First-principles data

InGaZnO4 with an amorphous structure, O atom (bonded to 1 In, 1 Ga and 1 Zn; to 1 In, 1 Ga and 2 Zn without the defect; 2.31 Å from the defect) at interstitial H (charge -1; as a hydroxyl; nearest metals In at 2.5 Å, In at 2.5 Å, In at 2.6 Å, Zn at 2.9 Å and Ga at 3.1 Å) by HSE06 on r2SCAN geometries (remark: such values missed their lab check; a learned potential made the glass; metals trap two of the electrons, and in HSE06 such forms are almost never as stable as charge +1; includes a lasting rearrangement of the glass) => quadrupole coupling C_Q of ¹⁷O 4.86 MHz